DFT results

## uncovered (111) face of copper, surface Cu atom (bonded to 9 Cu, and to Ga of the adsorbate; level with the adsorbate-free surface's top heavy atom; one of 3 alike) beside intact adsorbed GaMe, θ = 1.14 nm⁻²
r2SCAN+rVV10 results
minimum Cu–Cu bond length: 2.49 Å
longest Cu-Cu bond distance: 2.56 Å
substrate–adsorbate bond distance d(Cu–Ga): 2.40 Å